Computed values

Calculations on Nb diffusion along the (10-11)[1-210] symmetric tilt grain boundary in hcp Ru with PBEsol (remark: the same calculation in r2SCAN missed its lab check) yield a ΔE_seg (reference: most stable solute site in bulk Ru, negative = segregation favored) of -0.43 eV.